DFT results

PBEsol+DMFT gives SnNiRhLaAs (P4/nmm) a largest lasting moment of a d shell in the paramagnet of 0.071 μB, a largest instantaneous moment of a d shell of 1.140 μB and a mass enhancement of the quasiparticles of 1.159.
PBEsol+DMFT gives a Nb$_{2}$TiC(10$\bar{1}$0) slab (P6$_{3}$/mmc) (8.0 Å film) a largest lasting moment of a d shell in the paramagnet of 1.243 μB, a largest instantaneous moment of a d shell of 1.984 μB and a mass enhancement of the quasiparticles of 1.649.
PBEsol+DMFT gives a NiCo$_{2}$Fe(11$\bar{2}$0) slab (R3m) (3.7 Å film) a largest lasting moment of a d shell in the paramagnet of 2.649 μB and a largest instantaneous moment of a d shell of 2.839 μB.
PBEsol+DMFT predicts that substitutional Pb on the Sn site (Pb$_\text{Sn}$) in SnCo$_{2}$Mn (Fm$\bar{3}$m) (1 in 8) has a largest lasting moment of a d shell in the paramagnet of 3.578 μB and a largest instantaneous moment of a d shell of 3.723 μB.
PBEsol+DMFT predicts that substitutional Li on the Ni site (Li$_\text{Ni}$) in AlNiLa$_{3}$S$_{7}$ (P6$_{3}$) (1 in 4) (remark: not the ground state) has a largest lasting moment of a d shell in the paramagnet of 1.624 μB and a largest instantaneous moment of a d shell of 1.762 μB.
PBEsol+DMFT gives NiPdPtSc (Pmmm) a largest lasting moment of a d shell in the paramagnet of 0.335 μB and a largest instantaneous moment of a d shell of 1.006 μB.
PBEsol+DMFT gives the (10-10) surface of La3CoAl3Si2 (P-62m) (6.1 Å film) a largest lasting moment of a d shell in the paramagnet of 0.338 μB, a largest instantaneous moment of a d shell of 1.469 μB and a mass enhancement of the quasiparticles of 1.214.
PBEsol+DMFT predicts that Cd$_{2}$Pd$_{3}$MnTi$_{2}$ (Fmmm) has a largest lasting moment of a d shell in the paramagnet of 1.728 μB, a largest instantaneous moment of a d shell of 2.638 μB and a mass enhancement of the quasiparticles of 1.953.
PBEsol+DMFT gives an Ir$_{3}$Fe$_{2}$(10$\bar{1}$1) slab (R$\bar{3}$m) (4.6 Å film) a largest lasting moment of a d shell in the paramagnet of 2.615 μB and a largest instantaneous moment of a d shell of 2.836 μB.
PBEsol+DMFT gives a NiTi$_{2}$As(010) slab (P2$_{1}$/m) (5.4 Å film) a largest lasting moment of a d shell in the paramagnet of 0.326 μB, a largest instantaneous moment of a d shell of 1.683 μB and a mass enhancement of the quasiparticles of 1.298.
PBEsol+DMFT gives a neutral vanadium monovacancy (v$_\text{V}$) in NiPd$_{2}$VGe$_{2}$ (P$\bar{4}$m2) (24-atom cell) a largest lasting moment of a d shell in the paramagnet of 1.910 μB and a largest instantaneous moment of a d shell of 2.562 μB.
PBEsol+DMFT gives RhMnSi (Pnma) a largest lasting moment of a d shell in the paramagnet of 3.225 μB and a largest instantaneous moment of a d shell of 3.443 μB.